Simulation summary

We ran r²SCAN on a neutral O vacancy (Vac_O) (4-fold site) in VCdO₃ (space group Pnma, No. 62) (40-atom cell) and found that its net spin magnetic moment per cell is 8 Bohr magnetons and its highest spin moment of any atom is 0.799 Bohr magnetons.

We ran PET-OMat-S (machine-learned potential) on Pt5NiGe3 (space group Amm2) and found that its formation enthalpy is -0.36 eV/atom.

We ran TM on a neutral Al vacancy (V_Al) (next to 1 P and 3 Sb) in AlGaPSb (space group P3m1, No. 156) (48-atom cell) (remark: doubtful) and found that its net spin magnetic moment per cell is 0.214 Bohr magnetons and its highest spin moment of any atom is 0.014 Bohr magnetons.

We ran PET-MAD-S 1.6 (machine-learned potential) on ZrPo(101̄0) (space group P6₃/mmc, No. 194) (9.8 Å film) and found that its surface energy is 0.55 J/m2.

When a La-for-Mo substitution (La_Mo) (site 1 of 2) in δ3-MoN (1 in 16) is calculated with GGA-PBEsol, the energy of substitution is 2.41 eV.

We ran r²SCAN on BiIn₂Sr(001) (space group Pmmn, No. 59) (15.2 Å film) and found that its surface energy is 0.49 J/m2.

When a Mo-for-Ca substitution (Mo_Ca) in ilmenite-type SnCaO₃ (1 in 8) is calculated with r²SCAN, the lattice constant a is 5.523 angstrom, the unit-cell parameter c is 15.09 angstrom, the mean dopant-site bond length (CN = 6) is 2.185 angstrom and the change in cell volume per atom is -0.650 %.

We ran HSE on an Ir-for-Si substitution (Ir_Si) in fluorite-type CoSi₂ (1 in 32) and found that its average DOS within approximately ±0.4 eV of the Fermi level is 0.262 states/eV per atom.